Simulation summary

G0W0@ωB97X-D3(BJ)//ωB97X-D3(BJ) run on gaseous BMeI2, name: diiodo(methyl)borane finished: ionization energy of occupied level 7, counted from the highest, degenerate levels grouped = 14.9 eV, ionization energy of occupied level 8, counted from the highest, degenerate levels grouped = 15.7 eV
G0W0@ωB97X-D3(BJ)//ωB97X-D3(BJ) run on gaseous HfCpH, name: (cyclopentadienyl)hydridohafnium (remark: not checked against measurements; a ground state's spin is unsure; spin-contaminated; a structure keeps a stray imaginary mode) finished: ionization energy of occupied level 7, counted from the highest, degenerate levels grouped = 18.0 eV, ionization energy of occupied level 8, counted from the highest, degenerate levels grouped = 18.4 eV, ionization energy of occupied level 9, counted from the highest, degenerate levels grouped = 22.9 eV, ionization energy of occupied level 10, counted from the highest, degenerate levels grouped = 27.4 eV
G0W0@ωB97X-D3(BJ)//ωB97X-D3(BJ) run on gaseous nPrSH, name: 1-propanethiol finished: ionization energy of occupied level 7, counted from the highest, degenerate levels grouped = 15.0 eV, ionization energy of occupied level 8, counted from the highest, degenerate levels grouped = 15.9 eV, ionization energy of occupied level 9, counted from the highest, degenerate levels grouped = 19.6 eV
G0W0@ωB97X-D3(BJ)//ωB97X-D3(BJ) run on gaseous ZrCl3(NHMe), name: trichloro(methylamido)zirconium (remark: not checked against measurements) finished: ionization energy of occupied level 7, counted from the highest, degenerate levels grouped = 13.3 eV, ionization energy of occupied level 8, counted from the highest, degenerate levels grouped = 15.1 eV, ionization energy of occupied level 9, counted from the highest, degenerate levels grouped = 15.7 eV, ionization energy of occupied level 10, counted from the highest, degenerate levels grouped = 17.0 eV, ionization energy of occupied level 11, counted from the highest, degenerate levels grouped = 22.3 eV, ionization energy of occupied level 12, counted from the highest, degenerate levels grouped = 24.3 eV
G0W0@ωB97X-D3(BJ)//ωB97X-D3(BJ) run on gaseous SiMe2(OSiMe3)2, name: octamethyltrisiloxane finished: ionization energy of occupied level 7, counted from the highest, degenerate levels grouped = 12.4 eV, ionization energy of occupied level 8, counted from the highest, degenerate levels grouped = 13.1 eV, ionization energy of occupied level 9, counted from the highest, degenerate levels grouped = 13.4 eV, ionization energy of occupied level 10, counted from the highest, degenerate levels grouped = 13.6 eV, ionization energy of occupied level 11, counted from the highest, degenerate levels grouped = 13.8 eV, ionization energy of occupied level 12, counted from the highest, degenerate levels grouped = 14.2 eV
G0W0@ωB97X-D3(BJ)//ωB97X-D3(BJ) run on gaseous PtBr4, name: platinum tetrabromide (remark: not checked against measurements; a ground state's spin is unsure) finished: ionization energy of occupied level 7, counted from the highest, degenerate levels grouped = 11.1 eV, ionization energy of occupied level 8, counted from the highest, degenerate levels grouped = 11.4 eV, ionization energy of occupied level 9, counted from the highest, degenerate levels grouped = 11.9 eV, ionization energy of occupied level 10, counted from the highest, degenerate levels grouped = 12.0 eV, ionization energy of occupied level 11, counted from the highest, degenerate levels grouped = 12.3 eV, ionization energy of occupied level 12, counted from the highest, degenerate levels grouped = 12.3 eV
G0W0@ωB97X-D3(BJ)//ωB97X-D3(BJ) run on gaseous WCp(NO), name: (cyclopentadienyl)(nitrosyl)tungsten (remark: not checked against measurements; a ground state's spin is unsure; spin-contaminated) finished: ionization energy of occupied level 7, counted from the highest, degenerate levels grouped = 9.9 eV, ionization energy of occupied level 8, counted from the highest, degenerate levels grouped = 10.1 eV, ionization energy of occupied level 9, counted from the highest, degenerate levels grouped = 10.4 eV, ionization energy of occupied level 10, counted from the highest, degenerate levels grouped = 13.6 eV, ionization energy of occupied level 11, counted from the highest, degenerate levels grouped = 13.8 eV, ionization energy of occupied level 12, counted from the highest, degenerate levels grouped = 14.0 eV
G0W0@ωB97X-D3(BJ)//ωB97X-D3(BJ) run on gaseous WO2Br, name: bromodioxotungsten (remark: not checked against measurements) finished: ionization energy of occupied level 7, counted from the highest, degenerate levels grouped = 13.3 eV, ionization energy of occupied level 8, counted from the highest, degenerate levels grouped = 13.9 eV, ionization energy of occupied level 9, counted from the highest, degenerate levels grouped = 14.0 eV, ionization energy of occupied level 10, counted from the highest, degenerate levels grouped = 14.2 eV, ionization energy of occupied level 11, counted from the highest, degenerate levels grouped = 14.5 eV, ionization energy of occupied level 12, counted from the highest, degenerate levels grouped = 14.8 eV